Within r2SCAN+rVV10 with HSE06 band edges, an interstitial Ti atom (Ti_i) in ordered Mg0.5Zn0.5Se (P-4m2) (alloy with an ordered atomic arrangement) (remark: a lower state may be missing; less sure for a partly filled d or f shell; a charge may not be stable; an unsure finite-size correction; the host's gap may be too narrow) is found to have a transition level above valence band (+4/+3) of 0.26 eV and a transition level below conduction band (+4/+3) of 2.69 eV.
The Si-vacancy pair (SiC–VC) in diamond (carbon) (overall spin moment 1 μB when the defect charge is -1, 0 μB when it is -2) was studied in DD-r2SCAN, where its transition level above valence band (-1/-2) equals 2.36 eV and its transition level below conduction band (-1/-2) equals 3.22 eV.
Within HSE06 on r2SCAN geometries, an extra Mo atom in amorphous ZrO2 (mean over cells' lowest sites) (remark: not checked against measurements; a learned potential made the glass; this method may prefer other sites) is found to have a transition level above valence band (+6/+5) of 1.69 eV.
Within HSE06 on r2SCAN geometries, an extra Ir atom in borophosphosilicate glass at a 3:2:14 ratio of B to P to Si (most stable site in each amorphous cell, cell-averaged) (remark: not checked against measurements; the glass is a bond-switching model) is found to have a transition level above valence band (+3/+2) of 0.30 eV, a transition level above valence band (+2/+1) of 1.98 eV, a transition level above valence band (+1/0) of 2.99 eV and a transition level above valence band (0/-1) of 4.75 eV.
Br on S's site in 3R-MoS2 (R3m) (on the 3a site with 3 Mo neighbours at a mean 2.40 Å) was studied in DD-RSH-CAM (remark: a charge may not be stable; this method missed its lab check), where its transition level above valence band (0/-1) equals 1.22 eV and its transition level below conduction band (0/-1) equals 0.10 eV.
Within HSE06 hybrid DFT, a rhenium-for-tin substitution in rutile SnO2 (P4_2/mnm) (net spin moment: 0 μB for charge +3, 1 μB for charge +2) is found to have a transition level above valence band (+3/+2) of 0.45 eV and a transition level below conduction band (+3/+2) of 2.42 eV.
Within r2SCAN meta-GGA, the Ge-H pair (Ge_Si–H_i) in beta-silicon nitride (P63/m) (total spin moment of 1 μB in the -2 charge state and 0 μB in the -3 charge state, with a metastable structure in the -3 charge state) (remark: it has rearranged away from the named sites; one charge is never the lowest (negative U); the pair isn't bound at some charges; one charge would lose its carrier to a band; this method missed its lab check) is found to have a transition level above valence band (-2/-3) of 5.12 eV and a transition level below conduction band (-2/-3) of -0.13 eV.
Within DD-r2SCAN, S on Si's site next to S on Si's site in diamond cubic Si (Fd-3m) (net spin 0 μB at charge +2 and 1 μB at charge +1) is found to have a transition level above valence band (+2/+1) of 0.72 eV and a transition level below conduction band (+2/+1) of 0.43 eV.
Within HSE06 hybrid DFT, the F-Mg pair (FO–MgSi) in α-quartz silica (P3221) (lowest formation energy configuration for each q) (remark: its two charges lie on unlike sites or axes; not checked against measurements) is found to have a transition level above valence band (0/-1) of 1.93 eV, a pressure coefficient of the transition level's height above the valence band (0/-1) of 9 meV/GPa and a pressure coefficient of the transition level's depth below the conduction band (0/-1) of 96 meV/GPa.
Within HSE06 hybrid DFT, substitutional Ni on the Hf site (NiHf) in zircon-type hafnium silicate (remark: less sure for a partly filled d or f shell; the host's gap may be too narrow; this method missed its lab check) is found to have a transition level above valence band (+1/-1) of 1.01 eV, a transition level below conduction band (+1/-1) of 6.24 eV, a transition level above valence band (-1/-2) of 1.62 eV, a transition level below conduction band (-1/-2) of 5.62 eV, a transition level above valence band (-2/-3) of 6.57 eV and a transition level below conduction band (-2/-3) of 0.68 eV.
An interstitial Ti atom (Ti_i) in ordered Mg0.25Zn0.75Se (P-43m) (alloy with an ordered atomic arrangement) was studied in HSE06 hybrid DFT (remark: a lower state may be missing; less sure for a partly filled d or f shell; the host's gap may be too narrow; this method missed its lab check), where its transition level above valence band (+2/+1) equals 1.76 eV and its transition level below conduction band (+2/+1) equals 0.88 eV.
Al on Si's site next to B on C's site in 3C-SiC (F-43m) (in its lowest form at each charge) was studied in HSE06 hybrid DFT (remark: the pair may not be bound; not checked against measurements), where its transition level above valence band (-1/-2) equals 2.05 eV, its pressure coefficient of the transition level's height above the valence band (-1/-2) equals 5 meV/GPa and its pressure coefficient of the transition level's depth below the conduction band (-1/-2) equals -7 meV/GPa.
Within DD-RSH-CAM, substitutional Ir on the Ti site (IrTi) in tetragonal perovskite barium titanate (remark: the perfect host is probably unstable at 0 K; spin-orbit coupling matters here, and is left out; less sure for a partly filled d or f shell) is found to have a transition level above valence band (+3/+2) of 0.61 eV, a transition level below conduction band (+3/+2) of 3.71 eV, a transition level above valence band (+2/+1) of 1.67 eV and a transition level below conduction band (+2/+1) of 2.65 eV.
Within HSE06 hybrid DFT, Mg on Al's site next to Y on Al's site in wurtzite AlN (P63mc) (in its lowest form at each charge) (remark: not checked against measurements) is found to have a transition level above valence band (0/-1) of 0.96 eV, a pressure coefficient of the transition level's height above the valence band (0/-1) of 6 meV/GPa and a pressure coefficient of the transition level's depth below the conduction band (0/-1) of 38 meV/GPa.
Within HSE06 hybrid DFT, an interstitial Pd atom (Pd_i) in cubic lanthanum oxide (Ia-3) (remark: a lower state may be missing; less sure for a partly filled d or f shell; r2SCAN misplaces the host's 4f levels; the host's gap may be too narrow; this method missed its lab check) is found to have a transition level above valence band (+4/+2) of 0.99 eV and a transition level below conduction band (+4/+2) of 3.95 eV.
Within DD-PBE0 on r2SCAN geometries, W interstitial in carbon-doped oxide (SiCOH) with CH3:Si = 2:3 (most stable site in each amorphous cell, cell-averaged) (remark: not checked against measurements; the glass is a bond-switching model; this method may prefer other sites) is found to have a transition level above valence band (+2/+1) of 3.77 eV and a transition level above valence band (+1/0) of 5.37 eV.
Within DD-RSH-CAM, an interstitial H atom (H_i) in ordered Ga0.875Al0.125As (F-43m) (alloy with an ordered atomic arrangement) (remark: a lower state may be missing; spin-orbit coupling matters here, and is left out; this method missed its lab check) is found to have a transition level above valence band (+1/-1) of 0.84 eV and a transition level below conduction band (+1/-1) of 0.87 eV.
interstitial Ti in amorphous Al2O3 (most stable site in each amorphous cell, cell-averaged) was studied in HSE06 on r2SCAN geometries (remark: not checked against measurements; a learned potential made the glass; charge or spin leaves the guest in some cells; an electronic state is unsure), where its transition level above valence band (+2/+1) equals 4.31 eV and its transition level above valence band (+1/0) equals 4.71 eV.
Substitutional Co on the Ge site (CoGe) in ordered GeSe0.75S0.25 (P-1) (chemically ordered alloy, 2i lattice site, coordination shell of 1 S and 2 Se with mean radius 2.53 Å) was studied in HSE06 hybrid DFT (remark: less sure for a partly filled d or f shell; this method missed its lab check), where its transition level above valence band (0/-1) equals 0.97 eV and its transition level below conduction band (0/-1) equals 0.50 eV.
interstitial In in amorphous Y2O3 (most stable site in each amorphous cell, cell-averaged) was studied in PBEsol on r2SCAN geometries (remark: not checked against measurements; a learned potential made the glass), where its transition level above valence band (+3/+1) equals 1.77 eV and its transition level above valence band (+1/0) equals 3.35 eV.
Within DD-RSH-CAM, interstitial Cr in Al7BN8 (Cm) (an ordered alloy) (remark: a lower state may be missing; less sure for a partly filled d or f shell; a charge may not be stable; this method missed its lab check) is found to have a transition level above valence band (0/-1) of 4.55 eV, a transition level below conduction band (0/-1) of 1.34 eV, a transition level above valence band (-1/-2) of 4.74 eV, a transition level below conduction band (-1/-2) of 1.16 eV, a transition level above valence band (-2/-3) of 4.74 eV and a transition level below conduction band (-2/-3) of 1.16 eV.
Interstitial Mn in MgAl2O4 spinel (Fd-3m) was studied in r2SCAN with HSE06 band edges (remark: a lower state may be missing; less sure for a partly filled d or f shell; the host's gap may be too narrow), where its transition level above valence band (+2/+1) equals 5.51 eV, its transition level below conduction band (+2/+1) equals 1.67 eV, its transition level above valence band (+1/0) equals 6.33 eV and its transition level below conduction band (+1/0) equals 0.85 eV.
An interstitial N atom (N_i) in zeta-niobium pentoxide was studied in r2SCAN with HSE06 band edges (remark: a lower state may be missing; the host's gap is unsure), where its transition level above valence band (0/-1) equals 2.93 eV, its transition level below conduction band (0/-1) equals 1.13 eV, its transition level above valence band (-1/-3) equals 3.34 eV and its transition level below conduction band (-1/-3) equals 0.72 eV.
Within DD-r2SCAN, substitutional vanadium on the Al site in α-alumina (overall spin moment 1 μB when the defect charge is +1, 2 μB when it is 0) is found to have a transition level above valence band (+1/0) of 3.23 eV and a transition level below conduction band (+1/0) of 6.92 eV.